Calculated properties

Crystal	Symmetry	Case	Functional	Remark	Result	lab value
CrSn2O6	P42/mnm	-2.4% uniaxial strain along [110], other dimensions held	DFT-HSE06	-	theoretical band gap 2.24 eV	-
zinc iron oxide ZnFeO2	Pmmm, orthorhombic	-	LDA+U	-	maximum local spin moment 3.719 μB	-
ruthenium gold oxide RuAu2O5	I4mm, tetragonal	-	rev-vdW-DF2	-	average volume per atom 14.1 Å³ per atom	-
TlPbGeO3F	P-6m2	-	SCAN0	-	theoretical band gap 4.18 eV	-
MoCo3SiGe3	P1, triclinic	at a pressure of 7.5 GPa	BEEF-vdW	-	DOS within ~0.2 eV of EF 0.834 states/eV per atom	-
calcium vanadium oxide CaV2O6	P4/mmm, tetragonal	-	DFT-HSE06	-	mass density 3.945 g/cm^3; mean NN distance 1.909 Å; unit-cell edge length a 3.666 Å; c-axis length 7.452 Å; mean distance between the vanadium site and the 6 closest atoms 1.848 Å	-
hafnium tungsten selenide HfWSe4	P2/m, monoclinic	-	SG4	-	DOS within ~0.2 eV of EF 0.522 states/eV per atom	-
calcium aluminum zirconium oxide CaAl2ZrO6	P4/mmm, tetragonal	-	HSEsol	-	theoretical band gap 3.09 eV	-
cesium chromium oxide CsCrO2	Fd-3m, cubic	-	DFT-r2SCAN	-	mass density 4.636 g/cm^3; mean NN distance 2.270 Å; unit-cell edge length a 8.534 Å; mean distance between the chromium site and the 4 closest atoms 1.848 Å	-
As2WTe3	P-3m1, trigonal	-	LDA (VWN)	-	DOS within ~0.4 eV of EF 0.526 states/eV per atom	-
SrReF6	R-3m	-	DFT-PBEsol	doubtful: two programs disagree under PBEsol	electron effective mass 4.35 m_e	-
Ta2AlC MAX phase	P6_3/mmc, hexagonal	at a pressure of 5 GPa	DFT-r2SCAN	-	theoretical band gap 0.00 eV	Ta2AlC (211 MAX phase, P63/mmc) at ambient pressure: band gap = 0 eV (a metal, no gap)
titanium indium nitride Ti2InN	P6_3/mmc, hexagonal	(0001) biaxial strain, ε = +3%	DFT-r2SCAN	-	εzz (z normal to the (0001) plane) -2.309 %	-
vanadium molybdenum boride VMoB3	Amm2, orthorhombic	56% unlike-species pairs, Amm2 ordering	HSE12s	-	theoretical band gap 0.00 eV	-
lanthanum cobalt platinum germanide La2CoPt3Ge4	P-4m2, tetragonal	FM state	DFT-r2SCAN	doubtful: it includes the strain energy of another functional's geometry	formation enthalpy -0.94 eV/atom	-
intermetallic Co2ZnSn4	R-3m, rhombohedral	-	PET-OMat-S (machine-learned potential)	-	formation enthalpy -0.07 eV/atom	-